GdFe4As12 (Im-3): calculated and measured properties

Lattice constant a. Calculations give 8.342 Å with PBE+U. In the lab it is 8.302 Å (filled skutterudite, polycrystal, powder X-ray diffraction).